DFT results

Ir(111), with a quarter layer of O in fcc hollows (2×2), P atom (bonded to 3 H, and to Ir of the surface) of intact adsorbed PH3, coverage 0.98 per nm²
functional: r2SCAN+rVV10
remark: at best metastable, as a reacted form is lower
phosphorus–hydrogen bond length: 1.41 angstrom
P–Ir bond length to the surface: 2.24 angstrom
height above the topmost non-hydrogen atom of the adsorbate-free surface: 1.1 angstrom